DFT results

Calculations on D022 TaNi3 [I4/mmm] with PBEsol+SOC yield a density of states within about 0.2 eV of the Fermi energy of 0.380 states/eV per atom.
With HSEsol+SOC, we obtain for Ca2AgZn3 [R-3m] an average volume per atom of 20.3 Å3/atom.